DFT results

HfZrS2Te2 (P-3m1), +1% biaxial strain in the (0001) plane
functional: rVV10
remark: without LO-TO splitting
highest phonon wavenumber at q = 0 (without LO–TO splitting): 287 cm⁻¹

PtCu2Zn3 (P4/mmm)
functional: HSE06
remark: without LO-TO splitting
highest phonon wavenumber at q = 0 (without LO–TO splitting): 204 cm⁻¹

TlNO3 (R3m)
functional: MACE-MPA-0 (machine-learned potential)
remark: doubtful: it relaxed to a cell whose proportions differ from the given one's by over 8%; without LO-TO splitting
highest phonon wavenumber at q = 0 (without LO–TO splitting): 1290 cm⁻¹

BaSr2NiSi2O8 (P-3m1)
functional: MACE-MPA-0 (machine-learned potential)
remark: without LO-TO splitting
highest phonon wavenumber at q = 0 (without LO–TO splitting): 942 cm⁻¹

AgHg2BSe4 (I-4), -1.6% biaxial strain in the (001) plane
functional: optPBE-vdW
remark: without LO-TO splitting
highest phonon wavenumber at q = 0 (without LO–TO splitting): 508 cm⁻¹

CsZnTlF4 (I4mm)
functional: HSE06
remark: without LO-TO splitting
highest phonon wavenumber at q = 0 (without LO–TO splitting): 390 cm⁻¹

Co3Ag2Ni3 (P3m1)
functional: PET-OMat-S (machine-learned potential)
remark: without LO-TO splitting
highest phonon wavenumber at q = 0 (without LO–TO splitting): 281 cm⁻¹

InAlTe3 (R3c)
functional: PET-OMAD-S (machine-learned potential)
remark: without LO-TO splitting
highest phonon wavenumber at q = 0 (without LO–TO splitting): 247 cm⁻¹